We ran PET-OMat-S (machine-learned potential) on orthorhombic La₂RuPd (No. 38) and found that its energy of formation is -0.5 eV per atom. We ran HSE06 on triclinic Ba₃SrN₄Cl₂ (No. 1) and found that its energy of formation is -1.2 eV per atom. When orthorhombic InAl₄PAs₄ (No. 44) is calculated with r2SCAN+SOC, the energy of formation is -0.6 eV per atom. We ran r2SCAN on cubic LiYPdGe (No. 216) and found that its energy of formation is -0.8 eV per atom. When orthorhombic LiNaNb₂O₆ (No. 25) is calculated with LDA (remark: doubtful: it includes the strain energy of another functional's geometry), the energy of formation is -2.9 eV per atom. We ran PBEsol on orthorhombic TiNb₂CoIr₂Al₆ (No. 65) and found that its energy of formation is -0.6 eV per atom. When tetragonal Rh₃Al₅ (No. 99) is calculated with r2SCAN, the energy of formation is -0.5 eV per atom. When Cu3In2GaTe6 (Cm) is calculated with LDA (remark: doubtful: it includes the strain energy of another functional's geometry), the energy of formation is -0.2 eV per atom. We ran WC on rhombohedral Pb₇STe₆ (No. 166) (remark: doubtful: it includes the strain energy of another functional's geometry) and found that its energy of formation is -0.4 eV per atom. We ran PBEsol on trigonal Mg₃Cd₃S₄Te₂ (No. 156) and found that its energy of formation is -0.8 eV per atom. We ran r2SCAN on Zn3CdSSe2Te (Cm) and found that its energy of formation is -0.8 eV per atom. We ran PBEsol on tetragonal CdSnSe₂ (No. 123) and found that its energy of formation is -0.5 eV per atom. When hexagonal Cu₃In (No. 194) is calculated with LDA (remark: doubtful: it includes the strain energy of another functional's geometry), the energy of formation is 0.0 eV per atom. We ran r2SCAN-L on tetragonal Hf₂TaCN₂ (No. 139) and found that its energy of formation is -1.5 eV per atom. We ran LDA on rhombohedral Rb₂FeRuO₆ (No. 160) (remark: doubtful: it includes the strain energy of another functional's geometry) and found that its energy of formation is -1.6 eV per atom. When cubic Mg₂Sc₆O (No. 225) is calculated with LDA, the energy of formation is -0.8 eV per atom. We ran HSE06 on anatase (titanium dioxide) (remark: doubtful: it includes the strain energy of another functional's geometry) and found that its energy of formation is -3.3 eV per atom. In the lab, TiO2 (I41/amd) shows a formation enthalpy of -939.7 kJ/mol, or -3.246 eV/atom (anatase, 298 K). We ran r2SCAN+SOC on tetragonal Pd₂AgCu₃ (No. 123) and found that its energy of formation is -0.1 eV per atom. We ran revTPSS on trigonal Cd₄SSeTe₂ (No. 156) (remark: doubtful: it includes the strain energy of another functional's geometry) and found that its energy of formation is -0.4 eV per atom. We ran HSE06 on tetragonal CoNiRu₄ (No. 123) and found that its energy of formation is 0.4 eV per atom. When cubic carbon disulfide (CS₂) (No. 205) is calculated with r2SCAN+D3(BJ), the energy of formation is 0.2 eV per atom. We ran r2SCAN on tetragonal InSn₇ (No. 121) and found that its energy of formation is 0.1 eV per atom. When Cd4Zn2STe5 (P3m1) is calculated with HSE06, the energy of formation is -0.6 eV per atom. We ran r2SCAN on monoclinic Pb₂TeSe₄S₂ (No. 5) (remark: doubtful: it includes the strain energy of another functional's geometry) and found that its energy of formation is -0.1 eV per atom.